Calculated properties

HSE06 ΔSCF on r2SCAN geometries gives a complex of sulfur incorporated on the oxygen sublattice and the gallium self-interstitial in monoclinic Ga2O3 (charge +3, on the Ga site with 4 O at 1.84 to 1.87 Å and the O site with 3 Ga at 1.84 to 1.94 Å, atom: S with 4 Ga at 2.22 to 2.59 Å and 4 O at 2.85 to 2.87 Å, part of the defect) (remark: such values missed their lab check, which had only other elements) a S 2p core-level shift with respect to S_O in the 0 charge state of 1.02 eV.

ωB97X-D3(BJ) predicts that the silylation channel of the gas-phase CoCl2 + Si2H6 reaction leading to Co(SiH3)Cl + SiH3Cl has an entropy of reaction at 298 K and 1 bar of 14.0 J/(mol K) and a zero-point vibrational energy contribution to the heat of reaction of 0.2 kJ/mol.

r²SCAN predicts that an aluminum monovacancy in zinc-blende AlAs (overall spin moment 2 μB when the defect charge is +1, 3 μB when it is 0, metastable arrangement when it is +1) (remark: the same atoms are lower as another defect; may be a broken-symmetry spin state; the spin is unsure; one charge would lose its carrier to a band; from an extrapolated curve; such barriers missed their lab check, and real ones can be far lower) has a Marcus-theory energy barrier to hole capture, initial charge 0 of 0.13 eV.

r²SCAN predicts that a complex of nitrogen incorporated on the arsenic sublattice and an arsenic monovacancy in zinc-blende GaAs (charge +1, C1 symmetry, local vibrational mode: the highest of 3, mainly a stretch of Ga-N) (remark: the cell may be too small) has a mode kinetic energy fraction on the defect N of 0.92, a kinetic energy fraction of the mode localized on a Ga neighbor at 1.98 Å from the defect N of 0.07 and an angular deviation from ⟨111⟩ of the motion of the nitrogen atom in the defect of 18 degrees.

HISS predicts that a Si dangling bond with three Si back-bonds in the near-interface region of Si(001) covered by HfO2 (0.7 Å into the Si from interface 2, the lower (001) face of Si against HfO2, total charge 0, reaction: Si-F + H2O → Si-OH + HF) (remark: one path at one site in one model; an end point may not be fully relaxed; the path dips below its start; the path dips below its end; not checked against measurements) has a total-energy change from initial to final state of 0.30 eV.

r²SCAN gives a Ga atom (bonded to 4 O; to 5 O without the defect; 2.60 Å from the defect) at an O vacancy with one H 2.3 Å away (charge -1; as H on metal; the missing O was bonded to 1 In and 2 Ga; the metals nearest to the vacant site are Ga at 1.5 Å, Zn at 1.6 Å, Zn at 2.3 Å, Ga at 2.5 Å and Ga at 3.0 Å) in InGaZnO4 with an amorphous structure (remark: not checked against measurements; a learned potential made the glass; metals trap two of the electrons, and in HSE06 such forms are almost never as stable as charge +1; without the cell's charged background, about 0.2 eV higher per unit of positive charge; with the core hole its sign may differ) a Ga 1s binding energy shift in the initial-state approximation, relative to the Ga mean in the pristine film of 0.05 eV and an initial-state Ga 1s core-level binding energy shift relative to the same atom in the defect-free structure of 0.48 eV.

GGA-PBEsol gives diffusion of Si along the (11-21)[1-100] symmetric tilt GB in hcp Ru (remark: the same calculation in r2SCAN missed its lab check) a migration barrier of the Si_Ru–V_Ru complex in the [1-100] direction of 1.39 eV and a migration barrier of the Si_Ru–V_Ru complex in the [11-2-6] direction of 1.49 eV.

GGA-PBEsol gives In diffusion along the Σ11 (113)[1-10] symmetric tilt grain boundary in fcc Rh (remark: the same calculation in r2SCAN missed its lab check) an energy change on segregation from the lowest-energy site in bulk Rh (negative if energetically favourable) of -0.38 eV.

ωB97M-V/SMD//B3LYP-D4 with no outer waters gives the aqueous species GeCl3⁻ (trigonal-pyramidal geometry, singlet state) an E_HOMO of -8.588 eV, a LUMO energy (may be a diffuse state) of 0.951 eV, a solvation energy from a continuum solvent model of -190.8 kJ/mol and a molecular dipole moment referenced to the center of mass of 3.87 D.

rev-vdW-DF2 predicts that the reaction Ti(CH3)Cl3* → Ti(CH2)Cl3* + H* on Al-terminated γ-TiAl(110) precovered with 8.8 H per nm² (1.37 nm² of surface per periodic cell) has a C-H separation at the saddle point for the dissociating bond of 1.69 Å, an absolute value of the transition-state imaginary frequency, frozen slab of 1060 cm^-1, a Bader charge on the adsorbate in the transition state (net) of -2.37 e and a zero-point energy correction to the forward activation energy of -0.18 eV.

GGA-PBEsol gives perovskite-phase CaTiO3 with 1 gallium and 1 tantalum co-substituted for titanium in every 8 formula units (0 K clamped monodomain response, lowest-energy atomic arrangement found, zero-stress geometry in P1, axes apc ≤ bpc ≤ cpc) (remark: the same calculation in r2SCAN+rVV10 missed its lab check; a very soft mode makes the permittivity uncertain along one axis; functionals disagree over twofold along one direction; the cell is polar, so this may be a frozen ferroelectric's response; r2SCAN+rVV10 overestimates undoped CaTiO3's permittivity) a lowest principal value of the static dielectric constant κ of 96.0, a second-largest eigenvalue of the total (electronic + ionic) dielectric tensor of 215 and a maximum static dielectric eigenvalue ε_max of 461.

transition-state theory on HSE06-D3(BJ)//r2SCAN+rVV10 gives the reaction H2(g) + Cl* → H* + HCl(g) (exchange with a surface group; the molecule's H atom bonds to the surface group's Cl atom, and the rest of the molecule stays on the surface) at a surface In atom on otherwise clean InAs(110) surface (adjacent As-H group, surface supercell of 1.57 nm²) (remark: not checked against measurements; a lower path may exist) a log10(rate/s⁻¹) per free site from the gas at 1 Torr, 400 °C of -7.9, a log10(rate/s⁻¹) per free site from the gas at 1 Torr, 550 °C of -5.7 and a log10(rate/s⁻¹) per free site from the gas at 1 Torr, 700 °C of -4.2.

rev-vdW-DF2 predicts that the band of the C-C stretch of CH bonded to two C and Ru (the lower in wavenumber of 2 such; one mode per cell) at the reacting site before the step O-Ru(C5H5)(CO)2* + H2O → O-Ru(OH)(CO)2* + CpH (earlier: RuCpEt(CO)2 binds at O-H and loses Et as C2H6) on low-cristobalite SiO2(101) (single-silanol coverage: 4.9 nm⁻²) (cell covering 1.6 square nanometres) has a bond length averaged over the stretching bonds of 1.432 Å.

RPBE//rev-vdW-DF2 gives the reaction H2* → 2 H* on Al-terminated Al3Ti(110) precovered with 3.6 N(CH3)2 per nm² (1.4 nm² of surface per periodic cell) (remark: DFT didn't follow the whole path) an activation barrier relative to the adsorbed reactant of 0.67 eV, an Ea of the reverse step, with the products adsorbed apart as the reference of 1.10 eV and a TS energy vs. gas-phase reactant of 0.68 eV.

r2SCAN-D4//ωB97X-D3(BJ) gives the gas-phase dissociative ionization e⁻ + YCp2(SH) → YCp2 + SH⁺ + 2 e⁻ (remark: not checked against measurements) an Eth (thermochemical, 0 K) of 14.57 eV.

r2SCAN with a full core hole predicts that an O atom (neighbours In at 2.07 Å (which has 5 O), In at 2.07 Å (6 O), In at 2.26 Å (6 O), In at 2.48 Å (6 O); 2.74 Å from the defect) at an O vacancy (charge +2; the missing O was bonded to 1 In and 2 Zn; nearest metals In at 2.2 Å, Zn at 2.3 Å, Zn at 2.5 Å, In at 3.2 Å and In at 3.7 Å) in amorphous InZnO_x (In/Zn = 5/1) (broadened by 1 eV, energy scale aligned to the experimental peak of ZnO) (remark: such values missed their lab check; a learned potential made the glass) has an onset energy of the oxygen K-edge NEXAFS spectrum at the 0.25 Mb level of 530.79 eV, an absorption-weighted mean photon energy ⟨E⟩ at the O K edge from 528 to 548 eV of 538.35 eV, a X-ray absorption peak energy Ep (O K edge, 1st of 3 peaks) of 533.6 eV, a position of the 2nd of 3 oxygen K-edge absorption peaks of 540.0 eV and a photon energy at the 3rd of 3 O K-edge absorption maxima of 546.6 eV.

transition-state theory on RPBE//r2SCAN+rVV10 gives the reaction F* + H* → HF (ligand's removal by adsorbed hydrogen; following HF → F* + H*) on adsorbate-free W(110) (cell cross-section 1.13 nm² parallel to the surface) (remark: not checked against measurements) a log k (base 10, s⁻¹), 100 °C of -7.1, a log k (base 10, s⁻¹), 200 °C of -2.8, a log k (base 10, s⁻¹), 300 °C of 0.1 and a log k (base 10, s⁻¹), 400 °C of 2.1.

r²SCAN predicts that tin incorporated on the phosphorus sublattice in zinc-blende GaP (charge state -1) has a mean Bader charge per atom for 4 Ga atoms lying 2.5 Å from the defect center of 0.56 e and a mean Bader charge per atom for 12 P atoms lying 3.9 Å from the defect center of -0.80 e.

r2SCAN+rVV10 gives the ligand transfer F* + Ga(NMe2)3 → NMe2* + GaF(NMe2)2, which hands NMe2 to a top In atom (originally bonded to 3 O and 3 F) on fluorinated bixbyite In2O3(111) with 3.4 F/nm² (simulation cell with a 1.78 nm² cross-section parallel to the surface) (remark: this method missed its lab check on barriers; a higher saddle may lie on the way; its electronic state is in doubt; the product has a lower form; the reagent may bind far more strongly at the surface's O) a max_(i<j) (Ej − Ei) along the reaction path, including desorption of 4.25 eV.

HISS predicts that a dangling bond on an N atom bonded to two Si and one Ga, near Si3N4/polar-Al0.25Ga0.75N interfaces (interface 1, a-Si3N4 on the metal face of Al0.25Ga0.75N(0001), 1.3 Å into the Si3N4) (remark: one site in one model; the carrier is trapped on other atoms nearby; involves a charge at which the stack's own anions bond to each other; the same calculation in HSE06 missed its lab check) has an E(+1/0) − EV, with EV of Al0.25Ga0.75N of 1.40 eV.

DD-r2SCAN predicts that a complex of titanium incorporated on the silicon sublattice and oxygen at an interstitial site in 4H-SiC (minimum-energy configuration at every charge state) (remark: not checked against measurements) has a (0/+) level relative to the valence band maximum of 0.30 eV, a rate of change with pressure of ET − EV for the (+1/0) level of 5 meV/GPa and a pressure coefficient of the (+1/0) transition level relative to the conduction band, as depth below the CBM of -2 meV/GPa.

r2SCAN+rVV10 gives the reaction Zr-O + HBr → Zr-Br + H-O of one molecule with one Zr-O bond in ZrO2 (amorphous) (one bond selected for low ETS, r = 1.96 Å, CN(attacked Zr) = 6 O, CN(leaving O) = 2 Zr, θ(Zr–O–Zr) = 146°) (remark: not checked against measurements; a learned potential made the glass; other bonds change too; the search is unsure in glasses with a metal) a relative energy ΔE of the reactant complex (free gas + empty glass = 0) of 1.17 eV.

ωB97X-D3(BJ) gives the precursor complex for gas-phase protolysis, MoO2F2 + (CH3)2NNH2 → MoO2(CH3N(CH3)NH)F + HF (2S+1 = 1) a distance between the Mo and F atoms whose bond is broken in the reaction of 1.91 Å, a Mayer bond index of the Mo-F bond that the reaction cleaves of 0.68, a distance between the H and N atoms whose bond is broken in the reaction of 1.02 Å, a Mayer bond index of the H-N bond that the reaction cleaves of 0.97, a distance between the Mo and N atoms that become bonded in the reaction of 2.30 Å and a Mayer bond order of the Mo–N bond formed in the reaction of 0.44.

harmonic transition-state theory on optB88-vdW//rev-vdW-DF2 predicts that the reaction Mo(CH2CHCH2)Cp(CO)2* → Mo(CH2CHCH2)Cp(CO)* + CO* on Mo(321) precovered with 1.8 CH2CHCH2 per nm² (1.67 nm² of surface per periodic cell) (remark: the same calculation in rev-vdW-DF2 missed its lab check on clean surfaces' barriers; the layer rearranges into a higher form than its reference, and a lower one may exist; the search may have missed a lower arrangement of the layer; may be too fast, as any rise to the separated fragments isn't counted) has a log₁₀ of the reaction probability per gas-surface collision at 300 °C, without blocking by the layer of 0.0.

ωB97M-V/C-PCM//B3LYP-D4 predicts that the aqueous cleavage of the Si-N bond of Si(NH2)2F-N(SiH3)2 (a cluster model of silicon nitride) by HO2⁻ (keeping its O-O bond) (3 further explicit waters, etchant at 1 mol/L, associative path) (remark: this method missed its lab check; the change with temperature is unreliable; probably overstates the barrier, as another protonated group would leave first; ωB97M-V's Si-N barriers are far below those from measured etch rates) has a log₁₀(k_TST/s⁻¹) per bond (80 °C, [etchant] = 1 M) of 0.9.

rev-vdW-DF2 predicts that an ordered monolayer of the carboxylic acid C7H5F9O2 (R-COOH → RCOO* + ½ H2, R = 1H,1H,2H,2H-perfluorohexyl) on (110) face of bare tantalum (3.26 × 10¹⁴ molecules/cm², 1 per cell) (remark: not checked against measurements) has a bare-substrate work function of 4.99 eV.

ωB97M-V with measured sublimation enthalpies and rev-vdW-DF2's formation energy of the solid predicts that the reaction RuH2(PF3)4(g) + AlH(CH3)2(g) → RuAl(s) + 4 PF3(g) + 1/2 H2(g) + 2 CH4(g) (remark: this method missed its lab check) has a ΔH_rxn(298 K) of -0.85 eV.

PBEsol on HSE06 geometries predicts that a complex of nitrogen incorporated on the oxygen sublattice and yttrium incorporated on the aluminum sublattice in alpha-Al2O3 in R-3c, rhombohedral (charge 0, spin 1/2, about C1 symmetry, nucleus: Al with 5 O at 1.86 to 2.00 Å and 1 N at 1.88 Å, 1.88 Å from the atom with the most spin) (remark: the isotropic part lacks core polarization) has a ²⁷Al Fermi contact coupling A_iso of -27.1 MHz and a b(²⁷Al) = (A∥ − A_iso)/2 of 0.73 MHz.

r²SCAN predicts that S on Sb's site at the Al core of the 30° Shockley partial in AlSb in F-43m (Burgers vector 1/6⟨112⟩, line along ⟨110⟩, glide plane (111), core structure: glide set, with its core atoms paired along the line, one defect per 17.5 Å of line) (remark: this method missed its lab check in Si; includes the potential of a charged line, which depends on the cell) has an Eb to the dislocation (q = +1, Eb > 0 attractive) of 0.60 eV.

PBEsol on r2SCAN geometries predicts that cadmium diffusion via vacancies in TaN in P-6m2, hexagonal (replacing tantalum, with a tantalum-site vacancy as its partner) (remark: not checked against measurements) has a binding energy of the solute–vacancy pair (positive values mean binding) of 0.72 eV.

HSE predicts that interstitial hydrogen near the interface between Al2O3 and Si(001) (0.5 Å into the amorphous Al2O3 from interface 1, the upper (001) face of Si against Al2O3, bonded to 1 O at charge +1, bonded to 1 Al at charge -1) (remark: one site in one model; one charge is only metastable; its rebonding leaves an atom further out short of a bond; its depth differs with its charge; this method missed its lab check; includes rebonding) has a charge transition level above the Si VBM for 0 → +1, at the fixed geometry of the initial charge state of 0.11 eV, an E_rel (q: 0 → +1, after the vertical transition) of 1.03 eV and a ΔQ (+1/0) of 8.7 amu^½ Å.

r2SCAN ΔSCF on HSE06 geometries predicts that a Hf atom (bonded to 7 O at 2.02 to 2.71 Å; bonded to the added O; 1.6 Å into the amorphous HfO2 from the interface) at interstitial O (charge 0; 1.8 Å into the amorphous HfO2 from the interface) in a stack of a-HfO2/a-SiO2 stack (remark: atoms' shifts narrowly missed their lab check; one small model of the interface; includes a wider rearrangement of the stack; atoms move off their sites; the frozen core made Hf's shifts 21% too large in test molecules) has a Hf 4f core-level shift (CLS) referenced to the same atom in the defect-free cell of 0.19 eV.